decomposition of surface-bound MoI4 to surface-bound MoI3 and I on Mo(110) with 10.7 coadsorbed NH per nm², surface cell area 1.12 nm²; r²SCAN+rVV10//rev-vdW-DF2 (remark: the same calculation in rev-vdW-DF2 missed its lab check on clean surfaces' barriers; the barrier may be far too high, as the path may not begin at the reactant's lowest pose; the layer rearranges into a higher form than its reference, and a lower one may exist); ETS relative to the gas-phase reactant: -2.39 eV
the reaction CH3CH(CH3)OH* → CH3CH(CH2)OH* + H* on Ir(111) precovered with 1.9 hfac per nm², 1.61 nm² cell, hfac: hexafluoroacetylacetonate; RPBE//rev-vdW-DF2 (remark: any barrier to entering the layer is left out); ETS relative to the gas-phase reactant: 1.51 eV
the reaction CH3CH2I* → C2H5* + I* on Rh(111) precovered with 9.9 CO per nm², 1.01 nm² cell; r²SCAN+rVV10//rev-vdW-DF2 (remark: the same calculation in rev-vdW-DF2 missed its lab check on clean surfaces' barriers; any barrier to entering the layer is left out; the slab's lower magnetic state isn't used); ETS relative to the gas-phase reactant: -0.30 eV
surface step SiH2Cl2* → SiH2Cl* + Cl* on the Ni termination of δ-Ni2Si(100) (cell axes b < a < c) covered beforehand with 5.7 CO per nm², surface cell area 1.05 nm²; RPBE//rev-vdW-DF2 (remark: the barrier may be too high, as the path starts above the reactants' lowest state; the saddle has no imaginary mode on a rigid slab; the layer rearranges into a higher form than its reference, and a lower one may exist; the barrier may be too low, as DFT didn't follow the whole path); ETS relative to the gas-phase reactant: 1.04 eV; change in transition-state energy from the clean surface, with both energies relative to the gas: 1.37 eV